Computed values

SevenNet-0 (machine-learned potential) gives Zn<sub>2</sub>OS in I-42d, No. 122 a second-order elastic constant C<sub>44</sub> of 48.96 GPa, a Poisson's ratio (Voigt–Reuss–Hill average) of 0.330, a polycrystalline longitudinal elastic wave velocity v<sub>l</sub> of 5.126 km/s, an isotropic aggregate V<sub>S</sub> of 2.581 km/s and an elastic-constant Debye temperature T<sub>D</sub> of 343.1 K.
LDA predicts that H<sub>4</sub>NI in P4/nmm, No. 129 has a second-order elastic constant C<sub>44</sub> of 10.22 GPa and a Poisson's ratio (Voigt–Reuss–Hill average) of 0.238.
MACE-MPA-0 (machine-learned potential) predicts that K3InBr4 in I4/mmm has a second-order elastic constant C<sub>44</sub> of 4.42 GPa, a Poisson's ratio (Voigt–Reuss–Hill average) of 0.309, a polycrystalline longitudinal elastic wave velocity v<sub>l</sub> of 2.841 km/s, an isotropic aggregate V<sub>S</sub> of 1.493 km/s and an elastic-constant Debye temperature T<sub>D</sub> of 148.0 K.
PET-OMat-S (machine-learned potential) predicts that TiCo2P2 in P-3m1 has a second-order elastic constant C<sub>44</sub> of 87.06 GPa, a Poisson's ratio (Voigt–Reuss–Hill average) of 0.300, a polycrystalline longitudinal elastic wave velocity v<sub>l</sub> of 6.912 km/s, an isotropic aggregate V<sub>S</sub> of 3.696 km/s and an elastic-constant Debye temperature T<sub>D</sub> of 521.6 K.
SevenNet-l3i5+D3(BJ) (machine-learned potential) predicts that Ca4ZnO5 in I4 has a second-order elastic constant C<sub>44</sub> of 63.02 GPa, a Poisson's ratio (Voigt–Reuss–Hill average) of 0.258, a polycrystalline longitudinal elastic wave velocity v<sub>l</sub> of 7.097 km/s, an isotropic aggregate V<sub>S</sub> of 4.053 km/s and an elastic-constant Debye temperature T<sub>D</sub> of 569.9 K.
PET-OMAD-S (machine-learned potential) gives Zr<sub>2</sub>CuZn<sub>6</sub> in P-3m1, No. 164 a second-order elastic constant C<sub>44</sub> of 48.59 GPa, a Poisson's ratio (Voigt–Reuss–Hill average) of 0.321, a polycrystalline longitudinal elastic wave velocity v<sub>l</sub> of 4.740 km/s, an isotropic aggregate V<sub>S</sub> of 2.433 km/s and an elastic-constant Debye temperature T<sub>D</sub> of 326.9 K.
SevenNet-0 (machine-learned potential) gives Sr<sub>4</sub>SnP in P4/mmm, No. 123 a second-order elastic constant C<sub>44</sub> of 4.47 GPa, a Poisson's ratio (Voigt–Reuss–Hill average) of 0.363, a polycrystalline longitudinal elastic wave velocity v<sub>l</sub> of 3.382 km/s, an isotropic aggregate V<sub>S</sub> of 1.569 km/s and an elastic-constant Debye temperature T<sub>D</sub> of 156.3 K.
MACE-MPA-0 (machine-learned potential) gives CaPdAlSi2 in I-4m2 a second-order elastic constant C<sub>44</sub> of 39.31 GPa, a Poisson's ratio (Voigt–Reuss–Hill average) of 0.306, a polycrystalline longitudinal elastic wave velocity v<sub>l</sub> of 5.984 km/s, an isotropic aggregate V<sub>S</sub> of 3.164 km/s and an elastic-constant Debye temperature T<sub>D</sub> of 404.9 K.
SevenNet-0 (machine-learned potential) predicts that SrCo4Ge6 in I-42m has a second-order elastic constant C<sub>44</sub> of 33.70 GPa, a Poisson's ratio (Voigt–Reuss–Hill average) of 0.375, a polycrystalline longitudinal elastic wave velocity v<sub>l</sub> of 4.536 km/s, an isotropic aggregate V<sub>S</sub> of 2.029 km/s and an elastic-constant Debye temperature T<sub>D</sub> of 270.4 K.
HSE06 predicts that AgAlTe<sub>2</sub> in I-42d, No. 122 has a second-order elastic constant C<sub>44</sub> of 24.32 GPa, a Poisson's ratio (Voigt–Reuss–Hill average) of 0.325, a polycrystalline longitudinal elastic wave velocity v<sub>l</sub> of 3.629 km/s, an isotropic aggregate V<sub>S</sub> of 1.849 km/s and an elastic-constant Debye temperature T<sub>D</sub> of 196.8 K.
r2SCAN+D3(BJ) gives tetragonal H<sub>4</sub>NBr a second-order elastic constant C<sub>44</sub> of 10.64 GPa and a Poisson's ratio (Voigt–Reuss–Hill average) of 0.236.
MACE-MPA-0 (machine-learned potential) gives Y<sub>2</sub>Pt<sub>2</sub>Pd<sub>4</sub>B in I4/mmm, No. 139 (remark: doubtful: the cell is unstable against strain in DFT) a second-order elastic constant C<sub>44</sub> of 43.97 GPa and a Poisson's ratio (Voigt–Reuss–Hill average) of 0.364.
PET-OMat-S (machine-learned potential) predicts that Mg2LaCo9 in R-3m (remark: doubtful: the cell is unstable against strain in DFT) has a second-order elastic constant C<sub>44</sub> of 42.88 GPa and a Poisson's ratio (Voigt–Reuss–Hill average) of 0.340.
PET-OMat-S (machine-learned potential) predicts that Nb<sub>2</sub>Cr<sub>3</sub>Si in P6<sub>3</sub>/mmc, No. 194 has a second-order elastic constant C<sub>44</sub> of 96.93 GPa and a Poisson's ratio (Voigt–Reuss–Hill average) of 0.295.
PET-OMAD-S (machine-learned potential) gives La<sub>2</sub>Pt<sub>2</sub>Au in P4/mbm, No. 127 a second-order elastic constant C<sub>44</sub> of 33.08 GPa, a Poisson's ratio (Voigt–Reuss–Hill average) of 0.374, a polycrystalline longitudinal elastic wave velocity v<sub>l</sub> of 3.126 km/s, an isotropic aggregate V<sub>S</sub> of 1.403 km/s and an elastic-constant Debye temperature T<sub>D</sub> of 165.0 K.
PET-OMat-S (machine-learned potential) gives Zr2AsN in P4/mmm a second-order elastic constant C<sub>44</sub> of 58.32 GPa, a Poisson's ratio (Voigt–Reuss–Hill average) of 0.275, a polycrystalline longitudinal elastic wave velocity v<sub>l</sub> of 6.395 km/s, an isotropic aggregate V<sub>S</sub> of 3.564 km/s and an elastic-constant Debye temperature T<sub>D</sub> of 463.0 K.